First-principles data

## dissociative attachment process e + WHCl4 → H + WCl4⁻ in the gas phase
ωB97M-V//ωB97X-D3(BJ) results
remark: not checked against measurements
thermochemical threshold energy at 0 K: -0.47 eV

## single Sr atom on S-deficient freestanding monolayer 1H-TaS2, one S atom removed from the top surface, TS for passing through the sheet
rev-vdW-DF2 results
height above the sheet's mid-plane: 0.24 Å
Bader charge of Sr: 1.35 e
Hirshfeld moment of Sr: 0.00 μB
net spin moment: 0 μB
shortest Sr-S distance: 2.70 Å
shortest Sr-Ta distance: 3.20 Å